## ordered Si0.5Ge0.5 (space group No. 166), +1% (10-10) biaxial strain
PET-OMat-S (machine-learned potential) results
softest optical mode frequency at q = 0 (negative if unstable): 83.19 cm⁻¹

## C, sheet, -1% uniaxial strain in its plane, at right angles to a shortest lattice vector
GGA-PBEsol results
softest optical mode frequency at q = 0 (negative if unstable): 874.0 cm⁻¹

## zirconium vanadium ruthenium silicide Zr2VRu3Si3 (space group No. 38)
SevenNet-0 (machine-learned potential) results
softest optical mode frequency at q = 0 (negative if unstable): 97.44 cm⁻¹

## ordered In0.75Ga0.25P (space group No. 217)
GGA-PBEsol results
softest optical mode frequency at q = 0 (negative if unstable): 34.82 cm⁻¹

## ordered Mo0.5W0.5S2 (space group No. 187), +1% (0001) biaxial strain
PET-MAD-S 1.6+D3(BJ) (machine-learned potential) results
softest optical mode frequency at q = 0 (negative if unstable): 33.86 cm⁻¹

## Mn-Co-Ni compound MnCoNi2 (space group No. 25)
MEAM (force field) results
softest optical mode frequency at q = 0 (negative if unstable): 96.80 cm⁻¹

## ordered Ge0.25Si0.75O2 (space group No. 71), +6.75% shear deformation between [010] and [100]
rigid-ion Morse (force field) results
softest optical mode frequency at q = 0 (negative if unstable): 159.6 cm⁻¹

## CuInSe2 (space group P-4m2), +2% biaxial strain in the (001) plane, other dimensions held
WC results
softest optical mode frequency at q = 0 (negative if unstable): 54.10 cm⁻¹

## Fe-In compound Fe3In2 (space group No. 166)
PET-OMat-S (machine-learned potential) results
softest optical mode frequency at q = 0 (negative if unstable): 73.16 cm⁻¹

## lanthanum scandium aluminum oxide La2ScAlO6 (space group No. 123)
GGA-PBE results
softest optical mode frequency at q = 0 (negative if unstable): -113.5 cm⁻¹

## Ti2SiGe (space group P2/m)
GGA-PBEsol results
softest optical mode frequency at q = 0 (negative if unstable): 101.0 cm⁻¹

## manganese nickel cadmium antimonide Mn2NiCdSb2 (space group No. 160)
MACE-MPA-0 (machine-learned potential) results
softest optical mode frequency at q = 0 (negative if unstable): 52.93 cm⁻¹

## ordered Mg0.5Cd0.5Te (space group No. 156)
GGA-PBE results
softest optical mode frequency at q = 0 (negative if unstable): 31.74 cm⁻¹

## ordered Cd0.5Hg0.5S0.5Se0.5 (space group No. 156)
PBEsol+D3 results
softest optical mode frequency at q = 0 (negative if unstable): 28.62 cm⁻¹

## Sr2SbCl (space group No. 156), cell parameters taken from Ca2SbCl
PET-OMat-S (machine-learned potential) results
softest optical mode frequency at q = 0 (negative if unstable): 87.54 cm⁻¹

## Mg3Sb2 (space group P-3m1), +1% biaxial strain in the (11-20) plane
PBEsol+D3(BJ) results
softest optical mode frequency at q = 0 (negative if unstable): 79.99 cm⁻¹

## AlB2-type NbB2 (space group P6/mmm), +2% uniaxial strain along [0001]
r²SCAN results
softest optical mode frequency at q = 0 (negative if unstable): 410.2 cm⁻¹

## ordered In0.5Sc0.5N (space group No. 156)
SevenNet-0 (machine-learned potential) results
softest optical mode frequency at q = 0 (negative if unstable): 113.1 cm⁻¹

## Co2RuSi (space group Fm-3m)
r²SCAN results
remark: doubtful
softest optical mode frequency at q = 0 (negative if unstable): 224.4 cm⁻¹

## rubidium niobium sulfide RbNbS3 (space group No. 38)
SevenNet-l3i5 (machine-learned potential) results
softest optical mode frequency at q = 0 (negative if unstable): 59.87 cm⁻¹

## β-Si3N4 (space group P63/m)
PET-MAD-S 1.6 (machine-learned potential) results
softest optical mode frequency at q = 0 (negative if unstable): 176.8 cm⁻¹

## ordered W0.5Mo0.5Se2 (space group No. 187), +3% (0001) biaxial strain
PBE+D3(BJ) results
softest optical mode frequency at q = 0 (negative if unstable): 26.74 cm⁻¹

## ordered In0.5Ga0.5S (space group No. 160), cell parameters taken from InGaSe2
PET-OMAD-S+D3(BJ) (machine-learned potential) results
softest optical mode frequency at q = 0 (negative if unstable): 53.64 cm⁻¹

## ordered Ge0.75Si0.25 (space group No. 166), +0.5% (0001) biaxial strain
PET-MAD-S 1.6 (machine-learned potential) results
softest optical mode frequency at q = 0 (negative if unstable): 53.20 cm⁻¹

## AgGaSTe (space group No. 39)
PET-OMat-S (machine-learned potential) results
softest optical mode frequency at q = 0 (negative if unstable): -29.75 cm⁻¹

## ordered Ga0.75Al0.25 (space group No. 139), external pressure of 8 GPa
GGA-PBE results
softest optical mode frequency at q = 0 (negative if unstable): 103.3 cm⁻¹

## Ni-Cu-Zn compound NiCuZn2 (space group No. 47)
r²SCAN results
softest optical mode frequency at q = 0 (negative if unstable): 137.7 cm⁻¹

## ordered Mg0.25Cd0.25Zn0.5O (space group No. 25)
MACE-MPA-0 (machine-learned potential) results
softest optical mode frequency at q = 0 (negative if unstable): 72.89 cm⁻¹

## In2Ga3N2As3 (space group No. 44)
PET-OMAD-S (machine-learned potential) results
softest optical mode frequency at q = 0 (negative if unstable): 43.89 cm⁻¹

## M-YTaO4
GGA-PBEsol results
softest optical mode frequency at q = 0 (negative if unstable): 115.5 cm⁻¹

## ordered Cd0.5Hg0.5S (space group No. 156)
GGA-PBE results
softest optical mode frequency at q = 0 (negative if unstable): 32.05 cm⁻¹

## SnSeTe (space group R3m)
rev-vdW-DF2 results
softest optical mode frequency at q = 0 (negative if unstable): 56.14 cm⁻¹